Task: estimate the r2SCAN with semicore states result for an O atom (bonded to 1 In, 1 Ga and 1 Zn at 1.83 to 2.06 Å) in amorphous InGaZnO4 of low density (4.75 g/cm³) (defect-free, quenched sample 7) (remark: such values missed their lab check; a learned potential made the glass; the sign means little, as η is near 1).
Answer: C_Q(¹⁷O) 5.40 MHz

Q: What does r2SCAN+rVV10 give for a surface Si atom (bonded to Br and 3 Si; 2.1 Å below the surface's top heavy atom; one of 8 alike) of bromine-passivated Si(100)-2×1 surface with a single Br on every dimer atom?
A: The bond length d(Si-Br) is 2.22 Å, the length of the shortest silicon–silicon bond is 2.35 Å and the maximum bond distance r_max(Si–Si) is 2.42 Å.

Task: estimate the RPA@PBEsol//r2SCAN+rVV10 result for TiCl4 on clean AlN(10-10) (coverage 1.08 per nm², intact) (remark: not checked against measurements; partly dissociated, with a bond stretched by over 18%).
Answer: electronic adsorption energy ΔE_ads, exothermic negative -4.42 eV

Q: What does optB88-vdW//rev-vdW-DF2 give for Mo(110) with adsorbed BH2 (remark: the same calculation in rev-vdW-DF2 missed its lab check)?
A: The formation energy relative to BH3(g) and H2(g) is -2.31 eV.

Task: estimate the DFT-r2SCAN result for the point defect C_i in quartz (SiO2) [P3221] (charge +2, atom: O with 1 C at 1.28 Å and 1 Si at 1.73 Å, 1.3 Å from the defect) (remark: metastable, as the same atoms form a lower defect).
Answer: ground-state Bader charge of O -1.33 e and Bader charge difference Δq of O (defective minus pristine crystal) 0.29 e

Q: What does r2SCAN+rVV10 give for one Sb atom on suspended single-layer 1H-MoTe2 with two vertically aligned Te vacancies, one per face (where it lands, in a periodic sheet of 61 atoms)?
A: The ε_HOMO relative to E_vac on the atom's side is -5.00 eV and the LUMO level, with the atom-side vacuum level as zero is -4.77 eV.

Task: estimate the DFT-PBEsol result for perovskite BaTiO3 ((001) film at +1% biaxial strain, space group Amm2, pseudocubic axes a ≤ b) (remark: not checked against measurements).
Answer: average polar displacement of Ti along a 0.134 Å, average Ti polar off-centering along b 0.134 Å and average polar displacement of Ti along c 0.000 Å

Task: estimate the r2SCAN+rVV10 result for hydroxylated monoclinic ZrO2(-111), with 4.5 bridging OH per nm², after adsorbing 3.0 HF per nm² (1.33 nm² cell) (remark: a rebuilt layer, which a real surface needn't reach; from a provisional projection).
Answer: pre-modification mean ICOHP of the back bonds to Zr that survive, at surface O that becomes bonded to 1 added H -4.12 eV and mean ICOHP of the intact O–Zr back bonds after modification, for surface O bonded to 1 added H -2.87 eV

Task: estimate the r2SCAN+rVV10 result for the band of the scissor of CH2 bonded to C and N (mixed with the antisymmetric deformation of CH3 bonded to C; the higher in wavenumber of 2 such; one mode per cell) at the reacting site after the step Hf(NEtMe)4 → Hf(NEtMe)3* + NEtMe* on bare (0001) facet of β-phase Si3N4 (1.5 nm² cell) (remark: such values missed their lab check in r2SCAN+rVV10; the product may have lower forms).
Answer: harmonic vibrational frequency 1481 cm-1

Task: estimate the PBEsol on r2SCAN geometries result for Ag diffusing by the vacancy mechanism in TiN [Fm-3m] (on Ti's site, paired with a vacancy of Ti) (remark: not checked against measurements; activation energies built on it missed their lab check).
Answer: 3D migration barrier 3.44 eV and E_saddle,max (solute hops) − E_min (solute–vacancy pair) 0.56 eV

Task: estimate the LAK result for rutile IrO2 (remark: not checked against measurements).
Answer: product of bulk resistivity and electron mean free path for current along a, with constant mean free path 10.6 ×10⁻¹⁶ Ω m², ρ₀λ product along c (constant mean free path approximation) 16.1 ×10⁻¹⁶ Ω m² and ρλ averaged over directions at constant λ 12.0 ×10⁻¹⁶ Ω m²

Task: estimate the ωB97M-V/SMD//B3LYP-D4 result for the first transition state in the aqueous oxidation of the Ge-Si bond of GeH2(OH)-SiH3 (a cluster model of SiGe) by HO2⁻ (3 further explicit waters, etchant at 1 mol/L, multistep oxidation; at this point: Si-O forms and H transfer).
Answer: Wiberg bond index (WBI) for the Ge-Si bond to the departing group 0.97, charge of the central Ge in Knizia's intrinsic atomic orbital scheme 0.64 e and IAO partial charge of the leaving silicon atom 0.44 e

Q: What does DFT-r2SCAN give for the point defect Pd_Hf in monoclinic HfO2 (charge -2, atom: Hf with 7 O at 1.95 to 2.28 Å, 4.0 Å from the defect)?
A: The ground-state Bader charge of Hf is 2.62 e and the Bader charge difference Δq of Hf (defective minus pristine crystal) is -0.03 e.

Task: estimate the r2SCAN+rVV10//PBE0-D3(BJ) result for the gas-phase reaction Al(CH3)3 → Al(CH3)2 + CH3 (remark: not checked against measurements).
Answer: 298 K enthalpy of reaction 320.5 kJ/mol

Task: estimate the RPBE result for an ordered alloy with Be on 1 of 8 Ga sites in GaAs [F-43m] (neutral Ga7BeAs8 cell of symmetry F-43m).
Answer: average cell edge a reduced to the host unit cell 5.727 Å

Task: estimate the DD-r2SCAN + one-dimensional multiphonon theory with HSE06 coupling result for the point defect S_Si in 4H-SiC (on the quasi-cubic site of Si, net spin 0 μB at charge +2 and 1 μB at charge +1) (remark: the same atoms are lower as another defect; the carrier changes its orbital on the way; such values missed their lab check badly, and real capture can be far faster).
Answer: direct multiphonon-emission cross section for valence-band hole capture at room temperature, q = +1 1.7e-20 cm²

Q: What does DFT-HSE06 give for H_i-H_i in rhombohedral LaAlO3 (in its lowest form at each charge) (remark: rough, as the host's stress is far from linear; it may have changed its form; not checked against measurements)?
A: The formation energy at -1% strain under [100] uniaxial stress relative to the unstrained crystal, charge state +2, energetically most favourable orientation, Fermi level at the valence band maximum is 78 meV.

Task: estimate the r2SCAN+rVV10 result for atomic H adsorbed on Ge(110), with one H on each top Ge atom (coverage 0.74 per nm²) (remark: at best metastable, as a reacted form is lower in r2SCAN+rVV10; a bond of the surface opens).
Answer: q_ads (Bader, net) -0.32 e, vacuum energy level shift on adsorption 0.05 eV and adsorbate spin magnetic moment from Hirshfeld partitioning (absolute value) 0.02 Bohr magnetons

Q: What does r2SCAN with a full core hole give for an O atom (neighbours In at 2.09 Å (which has 5 O), In at 2.17 Å (5 O), In at 2.19 Å (5 O); 2.44 Å from the defect) at an O vacancy (charge +2; the missing O was bonded to 4 In; nearest metals In at 2.3 Å, In at 2.4 Å, In at 2.5 Å, In at 2.6 Å and In at 3.6 Å) in amorphous In-Ga-Zn oxide (In:Ga:Zn = 3:1:1) (1 eV broadening, energy scale calibrated to ZnO's measured peak) (remark: such values missed their lab check; a learned potential made the glass)?
A: The O K-edge onset energy (σ = 0.25 Mb) is 530.99 eV, the O K-edge absorption centroid position in the 528–548 eV window is 537.80 eV, the position of the 1st of 3 absorption peaks at the O K edge is 532.3 eV, the O K-edge XAS peak position (peak 2 of 3) is 536.5 eV and the oxygen K-edge NEXAFS peak position (3rd peak out of 3) is 545.1 eV.

Q: What does r2SCAN+rVV10//rev-vdW-DF2 give for W(110) with adsorbed W(C2H5)F4 (remark: the same calculation in rev-vdW-DF2 missed its lab check; some starts fell apart, so it may be short-lived)?
A: The formation energy ΔEf with respect to solid tungsten and gaseous CH4, HF and H2 is -3.44 eV.

Q: What does PBEsol (partly with r2SCAN force constants) + T-matrix and Boltzmann transport give for H on O's site in bixbyite In2O3 [Ia-3] (charge +1, no free-carrier scattering, 1e20 defects/cm³) (remark: the same calculation in r2SCAN missed its lab check on dopants that give free carriers; the defect's scattering is probably a little low; rough, as an atom is too loosely held to be harmonic)?
A: The mean phonon-defect scattering rate τ⁻¹ at a frequency of 0.5 THz is 0.11 ns⁻¹, the mean phonon-defect scattering rate τ⁻¹ at a frequency of 1 THz is 2.2 ns⁻¹, the mean phonon-defect scattering rate τ⁻¹ at a frequency of 1.5 THz is 20 ns⁻¹, the mean phonon-defect scattering rate τ⁻¹ at a frequency of 2 THz is 81 ns⁻¹, the mean phonon-defect scattering rate τ⁻¹ at a frequency of 3 THz is 50 ns⁻¹ and the mean phonon-defect scattering rate τ⁻¹ at a frequency of 4 THz is 47 ns⁻¹.

Task: estimate the DFT-PBEsol result for monoclinic P21/c Hf0.5Zr0.5O2 with 6.25% cation-site La doping and 1.56% of O sites vacant for charge compensation (clamped to the polar phase's (111) plane at 0% biaxial strain, in its own lowest orientation, one quasi-random Hf15Zr15La2O63 cell) (remark: not checked against measurements; the monoclinic phase is strongly distorted).
Answer: energy difference from the polar Pca2_1 film, E − E_film(Pca2_1) 59.4 meV per formula unit

Q: What does transition-state theory on ωB97M-V//r2SCAN+rVV10 give for the reaction O-H* + Hf(NMe2)4 → O-Hf(NMe2)3* + HNMe2 (Hf(NMe2)4 = tetrakis(dimethylamido)hafnium) at a full inhibitor layer of aniline (bound by aniline + OH* → C6H6N* + H2O; 3.9 per nm²), less one molecule per cell, on amorphous Ta2O5 surface with an OH density of 4.7 nm⁻² (1.27 nm² cell, gas at 10 Pa) (remark: not checked against measurements; from a constrained structure, not a true saddle; one patch of a glass that a learned potential made; the slab has a lower form; the top may be a constrained point on the way into the layer; with estimated vibrations)?
A: The log10 of the net turnover frequency in s⁻¹ at 150 °C, neglecting competing reactions is 0.0, the log10 of the net turnover frequency in s⁻¹ at 250 °C, neglecting competing reactions is -1.3 and the log10 of the net turnover frequency in s⁻¹ at 350 °C, neglecting competing reactions is -2.1.

Q: What does ωB97M-V//ωB97X-D3(BJ) give for gaseous GeS2 (name: germanium disulfide)?
A: The S 3p contribution to the hole orbital after ionisation without geometry relaxation is 98 % and the √⟨r²⟩ of the orbital emptied upon vertical ionization is 2.2 Å.